DFT results

* ferroelectric lithium tantalate, Cl in an interstitial position (Cl_i): hybrid DFT (HSE06) (remark: the guest may have taken a host atom's site) r_min(Cl–O), charge state q = +3 1.59 Å, r_min(Cl–O), charge state q = +1 1.67 Å